AgLa2Si in P21/m / r2SCAN meta-GGA / DOS near EF (about ±0.4 eV) 0.909 states/eV per atom
SnPtRuSc in I-4m2, point defect Ru_Sc (q = 0), cell size N_atoms = 32 / HSE06 hybrid DFT / DOS near EF (about ±0.4 eV) 0.234 states/eV per atom
VMoO5 in P4/n, Ge substituting for O (2-fold site), 1 in 20 / DFT-LDA / DOS near EF (about ±0.4 eV) 0.453 states/eV per atom / spin polarization around the Fermi energy 17.16 % / total magnetization of the cell 5.623 μB / max. atomic spin moment ms 1.897 μB
CuZr4Mg in P4/mmm, point defect V_Cu (q = 0), cell size N_atoms = 24 / r2SCAN-L / DOS near EF (about ±0.4 eV) 0.847 states/eV per atom
Rh2ZrSc in Fm-3m / r2SCAN+D3(BJ)-ATM+SOC / DOS near EF (about ±0.4 eV) 0.718 states/eV per atom
AuNi8 in I4/mmm, point defect Pd_Ni (next to 2 Au and 10 Ni), 12.5% Pd doping / WC / DOS near EF (about ±0.4 eV) 1.504 states/eV per atom / spin polarization around the Fermi energy -63.91 % / total magnetization of the cell 4.628 μB / max. atomic spin moment ms 0.675 μB
Y4Ru3Rh in P4/mmm / r2SCAN meta-GGA / DOS near EF (about ±0.4 eV) 0.627 states/eV per atom
BiSr3O6 in R-3 / r2SCAN+D3(BJ) / DOS near EF (about ±0.4 eV) 0.960 states/eV per atom